DFT results

Crystal, Symmetry, Case, Functional, Result
RuVMo2N2, Amm2, -, hybrid DFT (HSE06), DOS near EF (about ±0.2 eV) 0.520 states/eV per atom
Ti5Co4Pt, P4/mmm, -, PBEsol+DMFT, maximum long-time d-shell magnetic moment in the paramagnetic phase 0.369 Bohr magnetons; maximum instantaneous local moment of a d shell 1.635 Bohr magnetons; mass enhancement m*/m 1.469
ZrTiN2, C2/m, -4.5% uniaxial strain along [100], DFT (r2SCAN), "DOS near EF (about ±0.2 eV) 0.372 states/eV per atom; E_strained − E_unstrained 26.48 meV atom⁻¹; uniaxial stress (+ tensile, − compressive) -16.88 GPa"
Co5Ir2, C2/m, -, BEEF-vdW, magnetic moment per atom 1.0 μB per atom